crystal & symmetry & theory & K$_{0}$ [GPa] \\
\hline
Cd$_{4}$BeMgSe$_{2}$Te$_{4}$ & C2 & PET-OMAD-S+D3(BJ) (machine-learned potential) & 50 \\
TlNaRb$_{2}$I$_{4}$ & P2/m & LDA & 18 \\
francium rubidium bismuth fluoride Fr$_2$RbBiF$_6$ & Fm-3m, cubic & PBEsol & 29 \\
BeCu2SnS4 & I-42m & PET-OMAD-S (machine-learned potential) & 81 \\